With HSE06, we obtain for LiPaI4 (No. 12) a computed E_g (direct) of 0.84 eV.

Calculations on K6MnS4 (No. 186) with HSE06 yield a computed E_g (direct) of 2.80 eV.

Calculations on Cs2NaTlAs2 (Ibam) with HSE06 yield a computed E_g (direct) of 1.23 eV, a computed E_g^SOC of 1.03 eV and a computed lowest direct bandgap including spin-orbit interaction of 1.15 eV.

Calculations on TlRhVCl6 (No. 149) with HSE06 yield a computed E_g (direct) of 1.82 eV and a computed E_g^SOC of 1.65 eV.

Calculations on CeCuSe2 (No. 14) with HSE06 yield a computed E_g (direct) of 1.66 eV.

Calculations on Tb2GeTaN5 (No. 36) with HSE06 (remark: 4f levels left out) yield a computed E_g (direct) of 1.39 eV, a computed E_g^SOC of 1.06 eV and a computed lowest direct bandgap including spin-orbit interaction of 1.37 eV.

Calculations on Rb3CeBi2Te6 (C2/m) with r²SCAN+rVV10 yield a computed E_g (direct) of 1.08 eV and a computed E_g^SOC of 0.53 eV.

Calculations on C11H8Cl2N2OZn (C2/c) with HSE06 yield a computed E_g (direct) of 4.15 eV and a computed E_g^SOC of 4.15 eV.

With HSE06, we obtain for AgNb2F11 (No. 72) a computed E_g (direct) of 4.17 eV, a computed E_g^SOC of 3.97 eV and a computed lowest direct bandgap including spin-orbit interaction of 4.02 eV.

Calculations on K3Ca2BiO6 (No. 12) with HSE06 yield a computed E_g (direct) of 3.47 eV, a computed E_g^SOC of 3.37 eV and a computed lowest direct bandgap including spin-orbit interaction of 3.48 eV.

Calculations on Ca5PbS6 (No. 12) with HSE06 yield a computed E_g (direct) of 3.66 eV, a computed E_g^SOC of 3.32 eV and a computed lowest direct bandgap including spin-orbit interaction of 3.57 eV.

Calculations on ordered Mg0.5Hg0.25Cd0.25S (No. 121) with HSE06 yield a computed E_g (direct) of 2.58 eV, a computed E_g^SOC of 2.56 eV and a computed lowest direct bandgap including spin-orbit interaction of 2.56 eV.

Calculations on RbCrSn2Cl8 (No. 2) with HSE06 yield a computed E_g (direct) of 3.00 eV and a computed E_g^SOC of 2.90 eV.

Calculations on K2NaBO3 (No. 5) with HSE06 yield a computed E_g (direct) of 4.74 eV and a computed E_g^SOC of 4.60 eV.

Calculations on Ra2AlCmO5 (No. 11) with r2SCAN yield a computed E_g (direct) of 2.65 eV.

Calculations on Ag2AsOF5 (No. 44) with HSE06 yield a computed E_g (direct) of 3.28 eV and a computed E_g^SOC of 3.21 eV.

Calculations on Rb3Bi5Cu2S10 (Pnnm) with HSE06 yield a computed E_g (direct) of 1.53 eV, a computed E_g^SOC of 1.08 eV and a computed lowest direct bandgap including spin-orbit interaction of 1.08 eV.

Calculations on Cs2TiF6 (No. 164) with HSE06 yield a computed E_g (direct) of 7.21 eV and a computed E_g^SOC of 7.18 eV.

Calculations on Cd2(BO3)F (No. 62) with HSE06 yield a computed E_g (direct) of 3.50 eV and a computed E_g^SOC of 3.50 eV.

With HSE06, we obtain for BaSrTiS4 (P21/m) a computed E_g (direct) of 3.15 eV and a computed E_g^SOC of 3.13 eV.

Calculations on La12Cu6O25 (No. 5) with HSE06 yield a computed E_g (direct) of 1.28 eV.

Calculations on Fr3AlF6 (No. 225) with r2SCAN yield a computed E_g (direct) of 6.63 eV, a computed E_g^SOC of 6.55 eV and a computed lowest direct bandgap including spin-orbit interaction of 6.64 eV.

With HSE06, we obtain for C6H6N2O2S (No. 14) a computed E_g (direct) of 4.15 eV and a computed E_g^SOC of 4.14 eV.

Calculations on CuZrS3 (No. 11) with HSE06 yield a computed E_g (direct) of 1.00 eV.